Calculated properties

With r²SCAN + spin-orbit coupling, we obtain for mobile holes (h⁺) in Cu2GaAlSe4 in #82 (remark: The undoped crystal's own electrons and holes change the coefficient by 10 μV/K or more up to 10¹⁸ per cm³ at 900 K, and the second set's often at heavier doping and lower temperature too. Those values hang on the gap, and on giving electrons and holes the same relaxation time. r2SCAN usually makes a gap too narrow. HSE06 gives these bands a gap of 1.73 eV) a Seebeck coefficient S at T = 900 K and doping concentration 1e+18 cm⁻³ of 659 μV/K, a Seebeck coefficient S at T = 900 K and doping concentration 1e+19 cm⁻³ of 544 μV/K, a Seebeck coefficient S at T = 900 K and doping concentration 1e+20 cm⁻³ of 351 μV/K and a Seebeck coefficient S at T = 900 K and doping concentration 1e+21 cm⁻³ of 177 μV/K.
Calculations on tristrontium silicate in #130 with r2SCAN meta-GGA yield a linear thermal expansion coefficient α_a at 300 K of 13.1 ×10⁻⁶ K⁻¹, a linear thermal expansion coefficient α_b at 300 K of 13.1 ×10⁻⁶ K⁻¹ and an α_c(300 K) of 3.2 ×10⁻⁶ K⁻¹.
With r²SCAN + spin-orbit coupling, we obtain for n-type conduction in ordered PtSe0.25S0.75 in #115 (remark: The undoped crystal's own electrons and holes change the coefficient by 10 μV/K or more up to 10¹⁸ per cm³ at 600 K and up to 10¹⁹ at 900 K, and the second set's often at heavier doping and lower temperature too. Those values hang on the gap, and on giving electrons and holes the same relaxation time. r2SCAN usually makes a gap too narrow. HSE06 gives these bands a gap of 1.44 eV) a maximum power factor divided by relaxation time at 300 K with a Seebeck coefficient magnitude of at least 100 μV/K of 4.7 ×10¹⁰ W/(m K² s) and a maximum power factor divided by relaxation time at 600 K with a Seebeck coefficient magnitude of at least 100 μV/K of 28 ×10¹⁰ W/(m K² s).
Calculations on Cd2P3Cl in #15 with r²SCAN + spin-orbit coupling yield a carrier concentration n = p in the undoped material at 900 K of 8.3e+15 cm⁻³.